NbYGe in #139
functional: r2SCAN
electric field gradient (EFG) Vzz at yttrium nuclei: -2.12 ×10²¹ V/m²
electric field gradient asymmetry η at the yttrium nucleus: 0.00
electric field gradient (EFG) Vzz at niobium nuclei: -1.46 ×10²¹ V/m²
electric field gradient asymmetry η at the niobium nucleus: 0.98
magnitude of the Nb quadrupole coupling constant: 11.3 MHz
highest zero-field quadrupole resonance frequency of the Nb nuclei: 1.73 MHz

Y2TlLiCl8 in #10
functional: r2SCAN+rVV10
mh* along b: 0.68 mₑ
hole effective mass at 8° from [10−1]: 1.9 mₑ
hole effective mass at 10° from [101]: 5.0 mₑ

Al6CuCo5 in #65
functional: r2SCAN
mean atomic volume: 11.7 Å3/atom

AgGaAl4 in P2/c
functional: r2SCAN
ε″ (interband, 3 eV): 8.0
ε″ (interband, 5 eV): 1.8

SnScBa2Te5 in #36
functional: r2SCAN+rVV10
average atomic basin volume of barium from Bader analysis: 28.5 Å^3
average atomic basin volume of scandium from Bader analysis: 12.7 Å^3
average atomic basin volume of tin from Bader analysis: 27.1 Å^3
average atomic basin volume of tellurium from Bader analysis: 44.1 Å^3

Pd2SnSi in Pmn21
functional: r2SCAN
incompressibility: 132 GPa

WVPbO6 in #5
functional: r2SCAN+U
electric field gradient (EFG) Vzz at tungsten nuclei: -17.0 ×10²¹ V/m²
electric field gradient asymmetry η at the tungsten nucleus: 0.43

SnHfCu2 in #194
functional: r2SCAN
ε″ (interband, 3 eV): 19
ε″ (interband, 5 eV): 11

Mn4O7F in #5
functional: r2SCAN+U
total magnetic moment per atom: 1.08 μB/atom

Sn2Sr5P6 in #55
functional: HSE06
calculated Eg: 1.02 eV

MnInB2F8 in #164
functional: r2SCAN+U
density-of-states mass of conduction electrons: 2.9 mₑ
Nc at room temperature: 1.2e+20 per cm³
energy offset of the next same-spin conduction band: 0.68 eV
hole effective mass: 0.36 mₑ
hole density-of-states effective mass: 1.8 mₑ
VB effective density of states at room temperature: 6.1e+19 per cm³

CsCl-type ZnTm
functional: r2SCAN
remark: 4f levels left out
calculated Eg: 0.00 eV